{"formula": "Sc6NbO12", "sg": "R-3", "xc": "DFT-r2SCAN", "total magnetic moment per atom [μB/atom]": 0.05}
{"formula": "CsU2(PO4)3", "sg": "P2_1/c", "xc": "r2SCAN+U", "total magnetic moment per atom [μB/atom]": 0.22}
{"formula": "Mg3NpO6", "sg": "R-3", "xc": "DFT-r2SCAN", "total magnetic moment per atom [μB/atom]": 0.00}
{"formula": "Ni2Rh6Pd", "sg": "C2/m", "xc": "DFT-r2SCAN", "total magnetic moment per atom [μB/atom]": 0.57}
{"formula": "ThPu4H10", "sg": "I4/mmm", "xc": "DFT-r2SCAN", "total magnetic moment per atom [μB/atom]": 0.00}
{"formula": "Ni7Pd5", "sg": "C2/m", "xc": "DFT-r2SCAN", "total magnetic moment per atom [μB/atom]": 0.62}
{"formula": "BiTiWO6", "sg": "C2", "xc": "r2SCAN+U", "total magnetic moment per atom [μB/atom]": 0.11}
{"formula": "ZnCr3(SO4)6", "sg": "R3", "xc": "r2SCAN+U", "total magnetic moment per atom [μB/atom]": 0.24}
{"formula": "Ti6NiGa2", "sg": "P-62m", "xc": "DFT-r2SCAN", "total magnetic moment per atom [μB/atom]": 0.00}
{"formula": "TlPu3F10", "sg": "C2/m", "xc": "DFT-r2SCAN", "total magnetic moment per atom [μB/atom]": 1.07}
{"formula": "Na2LiNpCl8", "sg": "P2/m", "xc": "r2SCAN+rVV10", "total magnetic moment per atom [μB/atom]": 0.17}
{"formula": "LiTiMoO4", "sg": "Cmcm", "xc": "r2SCAN+U", "total magnetic moment per atom [μB/atom]": 0.00}